Computed values

crystal & case & functional & result \\
\hline
one Cs atom on ideal, vacancy-free freestanding monolayer graphene & at its landing site & r2SCAN+rVV10 & Cs Bader charge 0.90 e; nearest-neighbour Cs–C distance 3.24 Å \\
single Cs atom on Se-deficient freestanding monolayer 1H-WSe$_{2}$, one Se atom removed from the top surface & as adsorbed, bottom-side approach & r2SCAN+rVV10 & Cs Bader charge 0.89 e; Cs magnetic moment (Hirshfeld) 0.00 μ_B; N↑ − N↓ 1 μ_B; nearest-neighbour Cs–Se distance 3.48 Å \\
one Cs atom on free-standing monolayer h-BN with a four-atom hole (one N and its three neighbours) whose 6 rim atoms are replaced by O & where it lands & r2SCAN+rVV10 & Cs Bader charge 0.54 e; Cs magnetic moment (Hirshfeld) 0.45 μ_B; N↑ − N↓ 1 μ_B; nearest-neighbour Cs–O distance 3.15 Å; nearest-neighbour Cs–B distance 3.51 Å \\
single Cs atom on S-deficient freestanding monolayer 1H-MoS$_{2}$, one S atom removed from the top surface & deposited from above, final relaxed position & r2SCAN+rVV10 & Cs Bader charge 0.88 e; Cs magnetic moment (Hirshfeld) 0.01 μ_B; N↑ − N↓ 1 μ_B; nearest-neighbour Cs–S distance 3.67 Å; nearest-neighbour Cs–Mo distance 4.07 Å \\